Crystal & Space group & Functional & net magnetic moment μ [μB/atom] \\
\hline
NbTi2Sb & No. 123 & PBEsol & 0.00 \\